Simulation summary

When a C atom occupying a N lattice site (CN) in UNCl [P4/nmm] (1 of 8 replaced) is calculated with HSE06, the net μ_spin per cell is 15 Bohr magnetons and the largest atomic spin magnetic moment is 1.902 Bohr magnetons.